First-principles data

Crystal, Symmetry, Functional, Remark, net magnetic moment μ [μB per atom]
K2MnF5, P4/mmm, HSE06, not the ground state, 0.5
LiZrCoPb, P4222, r2SCAN+rVV10, -, 0.2